At the r²SCAN with spin–orbit coupling level, BaMn(CO3)F2 (P63/m) shows a magnetic anisotropy constant K of 0.043 MJ/m³ and a magnetic anisotropy energy (MAE) of 0.028 meV per magnetic atom.

At the r²SCAN with spin–orbit coupling level, Al₅Mn₂ (P6₃/mmc) shows a magnetic anisotropy constant K of -0.29 MJ/m³ and a magnetic anisotropy energy (MAE) of -0.093 meV per magnetic atom.

According to r²SCAN with spin–orbit coupling, O₁₀P₃V₂ (P2₁/m) has a magnetic anisotropy constant K of 0.060 MJ/m³ and a magnetic anisotropy energy (MAE) of 0.033 meV per magnetic atom.

According to r²SCAN with spin–orbit coupling, MnFe (P4/nmm) has a magnetic anisotropy constant K of -3.58 MJ/m³ and a magnetic anisotropy energy (MAE) of -0.29 meV per magnetic atom.

According to r²SCAN with spin–orbit coupling, GdPdBi (F-43m) has a magnetic anisotropy constant K of -0.71 MJ/m³ and a magnetic anisotropy energy (MAE) of -0.33 meV per magnetic atom.

According to r²SCAN with spin–orbit coupling, Fe₃Pt (I4/mmm) has a magnetic anisotropy constant K of -1.05 MJ/m³ and a magnetic anisotropy energy (MAE) of -0.11 meV per magnetic atom.

According to r²SCAN with spin–orbit coupling, Al₃Mg₂MnS₈ (R3̄m) has a magnetic anisotropy constant K of -0.010 MJ/m³ and a magnetic anisotropy energy (MAE) of -0.017 meV per magnetic atom.

At the r²SCAN with spin–orbit coupling level, MnPdAs2 (Pmn21) shows a magnetic anisotropy constant K of 0.098 MJ/m³, a magnetic anisotropy energy (MAE) of 0.042 meV per magnetic atom, a μ₀H_K of 0.41 T, a dimensionless magnetic hardness (κ) of 0.59 and a theoretical (BH)_max of 71 kJ/m³.

At the r²SCAN with spin–orbit coupling level, Ni8Te (I4/mmm) shows a magnetic anisotropy constant K of -0.62 MJ/m³ and a magnetic anisotropy energy (MAE) of -0.050 meV per magnetic atom.

According to r²SCAN with spin–orbit coupling, CrFSe₂Si (P4/mmm) has a magnetic anisotropy constant K of -0.061 MJ/m³ and a magnetic anisotropy energy (MAE) of -0.034 meV per magnetic atom.

At the r²SCAN with spin–orbit coupling level, Fe₃NiZr₂ (P6₃/mmc) shows a magnetic anisotropy constant K of 0.72 MJ/m³ and a magnetic anisotropy energy (MAE) of 0.13 meV per magnetic atom.

At the r²SCAN with spin–orbit coupling level, MoMn3Pd12 (P4/mmm) shows a magnetic anisotropy constant K of 0.33 MJ/m³, a magnetic anisotropy energy (MAE) of 0.17 meV per magnetic atom, a μ₀H_K of 1.2 T, a dimensionless magnetic hardness (κ) of 0.90 and a theoretical (BH)_max of 102 kJ/m³.

At the r²SCAN with spin–orbit coupling level, MnSbSe4 (P2/m) shows a magnetic anisotropy constant K of 0.51 MJ/m³, a magnetic anisotropy energy (MAE) of 0.46 meV per magnetic atom, a μ₀H_K of 5.8 T, a dimensionless magnetic hardness (κ) of 3.64 and a theoretical (BH)_max of 10 kJ/m³.

At the r²SCAN with spin–orbit coupling level, ClFeO₃Sr₂ (P4/nmm) shows a magnetic anisotropy constant K of -0.17 MJ/m³ and a magnetic anisotropy energy (MAE) of -0.12 meV per magnetic atom.

According to r²SCAN with spin–orbit coupling, BiHfTi₄ (C2/m) has a magnetic anisotropy constant K of 0.47 MJ/m³ and a magnetic anisotropy energy (MAE) of 0.085 meV per magnetic atom.

According to r²SCAN with spin–orbit coupling, V3Cr3Si2 (Pmm2) has a magnetic anisotropy constant K of 0.015 MJ/m³ and a magnetic anisotropy energy (MAE) of 0.0045 meV per magnetic atom.

At the r²SCAN with spin–orbit coupling level, IrMn₅ (Cmmm) shows a magnetic anisotropy constant K of 5.58 MJ/m³, a magnetic anisotropy energy (MAE) of 0.59 meV per magnetic atom, a μ₀H_K of 34 T, a dimensionless magnetic hardness (κ) of 6.35 and a theoretical (BH)_max of 35 kJ/m³.

At the r²SCAN with spin–orbit coupling level, CoY (R3̄m) shows a magnetic anisotropy constant K of 0.31 MJ/m³ and a magnetic anisotropy energy (MAE) of 0.087 meV per magnetic atom.

According to r²SCAN with spin–orbit coupling, CoPt₂Rh (P4/mmm) has a magnetic anisotropy constant K of -0.023 MJ/m³ and a magnetic anisotropy energy (MAE) of -0.0082 meV per magnetic atom.

At the r²SCAN with spin–orbit coupling level, Au₄MnSc (P4/mmm) shows a magnetic anisotropy constant K of 0.63 MJ/m³ and a magnetic anisotropy energy (MAE) of 0.42 meV per magnetic atom.

At the r²SCAN with spin–orbit coupling level, Zr2CoAg (P4/mmm) shows a magnetic anisotropy constant K of 0.059 MJ/m³ and a magnetic anisotropy energy (MAE) of 0.027 meV per magnetic atom.

At the r²SCAN with spin–orbit coupling level, MnNi₉Ta₂ (P4/mmm) shows a magnetic anisotropy constant K of -0.45 MJ/m³ and a magnetic anisotropy energy (MAE) of -0.39 meV per magnetic atom.

At the r²SCAN with spin–orbit coupling level, Pd₅Pt₃ (I4̄m2) shows a magnetic anisotropy constant K of 1.04 MJ/m³, a magnetic anisotropy energy (MAE) of 0.097 meV per magnetic atom, a μ₀H_K of 7.8 T, a dimensionless magnetic hardness (κ) of 3.43 and a theoretical (BH)_max of 22 kJ/m³.

At the r²SCAN with spin–orbit coupling level, Co₂CrGa (P4/mmm) shows a magnetic anisotropy constant K of -0.024 MJ/m³ and a magnetic anisotropy energy (MAE) of -0.0023 meV per magnetic atom.